Calculated properties

ordered Ge1.5Si1.5N4 [Cc] was studied in WC (remark: doubtful: it includes the strain energy of another functional's geometry), where its formation energy from the elements equals -0.62 eV/atom.
Within r2SCAN+SOC, Ti3TaSn2 [P-3m1] (remark: doubtful: it includes the strain energy of another functional's geometry) is found to have a formation energy from the elements of -0.33 eV/atom.
Within r2SCAN, Be2Hf [P6/mmm] is found to have a formation energy from the elements of -0.20 eV/atom.
Within PBEsol, TiTaMoRh [F-43m] is found to have a formation energy from the elements of -0.47 eV/atom.